Computed values

Compound	Space group	Theory	Crystal density [g/cm3]	Energy above the lowest-energy combination of other phases [meV atom⁻¹]	Cohesion energy [eV atom⁻¹]	DOS at the Fermi level [per eV per atom]
Cl6 Hg4 Ta1	C2/m	r²SCAN+rVV10	6.88	-17	2.80	0.07
In1 K1 Ni3 S2	R-3m	r²SCAN	4.49	97	3.87	0.13